Formula & Symmetry & Theory & Result \\
\hline
monoclinic CeCaRb$_2$O$_4$ & P2/m & r2SCAN & mean Bader charge (Rb) 0.81 e; mean Bader charge (Ca) 1.56 e; mean Bader charge (Ce) 2.26 e; mean Bader charge (O) -1.36 e \\
Na2UTaO6 & P4mm & r2SCAN+U & mean Bader charge (Na) 0.90 e; mean Bader charge (U) 2.86 e; mean Bader charge (Ta) 2.99 e; mean Bader charge (O) -1.28 e \\
Rb4ThPu3Se8 & R-3m & r2SCAN+rVV10 & mean Bader charge (Rb) 0.79 e; mean Bader charge (Th) 2.23 e; mean Bader charge (Pu) 1.66 e; mean Bader charge (Se) -1.29 e \\
orthorhombic CuPt$_2$Nb & Pmmn & r2SCAN & mean Bader charge (Nb) 1.62 e; mean Bader charge (Pt) -0.87 e; mean Bader charge (Cu) 0.11 e \\
monoclinic Al$_8$Ir$_2$Ge & C2/m & r2SCAN & mean Bader charge (Ir) -5.30 e; mean Bader charge (Al) 1.62 e; mean Bader charge (Ge) -1.85 e \\
LiCaGe & Pnma & r2SCAN & mean Bader charge (Li) 0.84 e; mean Bader charge (Ca) 1.35 e; mean Bader charge (Ge) -2.19 e \\
NbNi2P2 & P-3m1 & r2SCAN & mean Bader charge (Nb) 1.44 e; mean Bader charge (Ni) 0.10 e; mean Bader charge (P) -0.82 e \\
orthorhombic InRh$_4$As$_3$ & Imm2 & r2SCAN & mean Bader charge (Rh) -0.22 e; mean Bader charge (In) 0.74 e; mean Bader charge (As) 0.05 e \\
Ca2Zn6Ge3 & P-62m & r2SCAN & mean Bader charge (Ca) 1.40 e; mean Bader charge (Zn) 0.03 e; mean Bader charge (Ge) -0.99 e \\
monoclinic UEuBr$_6$ & C2/c & r2SCAN+rVV10 & mean Bader charge (Eu) 1.68 e; mean Bader charge (U) 2.18 e; mean Bader charge (Br) -0.64 e \\
tetragonal Al$_8$Pd$_4$Sr & I4/mmm & r2SCAN & mean Bader charge (Sr) 1.27 e; mean Bader charge (Pd) -2.18 e; mean Bader charge (Al) 0.93 e \\
monoclinic C$_{10}$H$_{13}$BrN$_2$O$_4$ & P2$_1$ & r2SCAN+rVV10 & mean Bader charge (C) 0.26 e; mean Bader charge (H) 0.18 e; mean Bader charge (O) -0.85 e; mean Bader charge (N) -0.40 e; mean Bader charge (Br) -0.73 e \\
rhombohedral TaTi$_3$C$_2$N$_2$ & R$\bar{3}$m & r2SCAN & mean Bader charge (Ti) 1.84 e; mean Bader charge (Ta) 2.00 e; mean Bader charge (C) -1.95 e; mean Bader charge (N) -1.81 e \\
cubic Zn$_2$Fe$_6$B & Fm$\bar{3}$m & r2SCAN & mean Bader charge (Fe) 0.15 e; mean Bader charge (Zn) 0.01 e; mean Bader charge (B) -0.92 e \\
tetragonal Ga$_4$Sc$_3$Ca & P4/mmm & r2SCAN & mean Bader charge (Ca) 1.24 e; mean Bader charge (Sc) 1.39 e; mean Bader charge (Ga) -1.36 e \\
monoclinic GaCu$_2$Sr$_2$ & C2/c & r2SCAN & mean Bader charge (Sr) 1.27 e; mean Bader charge (Cu) -0.85 e; mean Bader charge (Ga) -0.83 e \\
orthorhombic Co$_2$ZrY$_2$ & Immm & r2SCAN & mean Bader charge (Y) 1.42 e; mean Bader charge (Zr) 0.45 e; mean Bader charge (Co) -1.65 e \\
trigonal ZnPbCaCl$_6$ & P$\bar{3}$1c & r2SCAN+rVV10 & mean Bader charge (Ca) 1.60 e; mean Bader charge (Pb) 1.38 e; mean Bader charge (Zn) 1.24 e; mean Bader charge (Cl) -0.70 e \\
triclinic V$_6$MgO$_5$F$_{19}$ & P1 & r2SCAN+U+rVV10 & mean Bader charge (Mg) 1.80 e; mean Bader charge (V) 2.43 e; mean Bader charge (O) -0.84 e; mean Bader charge (F) -0.64 e \\
orthorhombic Cu$_3$PtSr$_2$ & Pmm2 & r2SCAN & mean Bader charge (Sr) 1.38 e; mean Bader charge (Pt) -1.31 e; mean Bader charge (Cu) -0.48 e \\
monoclinic C$_6$H$_8$N$_2$O$_3$S & P2$_1$/c & r2SCAN+rVV10 & mean Bader charge (C) 0.10 e; mean Bader charge (H) 0.34 e; mean Bader charge (O) -1.42 e; mean Bader charge (N) -1.23 e; mean Bader charge (S) 3.37 e \\
monoclinic C$_8$H$_{17}$NO$_2$ & P2$_1$ & r2SCAN+rVV10 & mean Bader charge (C) 0.29 e; mean Bader charge (H) 0.08 e; mean Bader charge (O) -1.28 e; mean Bader charge (N) -1.12 e \\
monoclinic Ac$_2$P$_3$N$_7$ & C2/c & r2SCAN & mean Bader charge (Ac) 2.21 e; mean Bader charge (P) 3.54 e; mean Bader charge (N) -2.15 e \\
monoclinic Rh$_5$Cr$_2$ & C2/c & r2SCAN & mean Bader charge (Cr) 0.90 e; mean Bader charge (Rh) -0.36 e \\
Ba7PdBi2O2 & I4/mmm & r2SCAN+rVV10 & mean Bader charge (Ba) 1.23 e; mean Bader charge (Pd) -1.92 e; mean Bader charge (Bi) -1.85 e; mean Bader charge (O) -1.48 e \\
monoclinic CoCuTe$_4$ & C2/m & r2SCAN & mean Bader charge (Cu) 0.18 e; mean Bader charge (Co) 0.16 e; mean Bader charge (Te) -0.09 e \\
hexagonal InHf$_4$AsN$_2$ & P$\bar{6}$m2 & r2SCAN & mean Bader charge (Hf) 1.63 e; mean Bader charge (In) -0.96 e; mean Bader charge (As) -1.51 e; mean Bader charge (N) -2.02 e \\
AgCs$_2$SbCl$_6$ double perovskite & - & r2SCAN+rVV10 & mean Bader charge (Cs) 0.89 e; mean Bader charge (Ag) 0.65 e; mean Bader charge (Sb) 1.66 e; mean Bader charge (Cl) -0.68 e \\
tetragonal Fe$_2$Sr$_3$O$_5$Br$_2$ & I4/mmm & r2SCAN+U+rVV10 & mean Bader charge (Sr) 1.59 e; mean Bader charge (Fe) 1.82 e; mean Bader charge (O) -1.37 e; mean Bader charge (Br) -0.78 e \\
tetragonal ZrK$_4$Te$_4$ & P4$_2$/nmc & r2SCAN+rVV10 & mean Bader charge (K) 0.80 e; mean Bader charge (Zr) 1.68 e; mean Bader charge (Te) -1.22 e \\
orthorhombic Zn$_3$La$_2$Ge & Pmm2 & r2SCAN & mean Bader charge (La) 1.45 e; mean Bader charge (Zn) -0.55 e; mean Bader charge (Ge) -1.24 e \\
trigonal Cu$_2$LuGdGe$_2$ & P3m1 & r2SCAN & mean Bader charge (Gd) 1.56 e; mean Bader charge (Lu) 1.65 e; mean Bader charge (Cu) -0.47 e; mean Bader charge (Ge) -1.13 e \\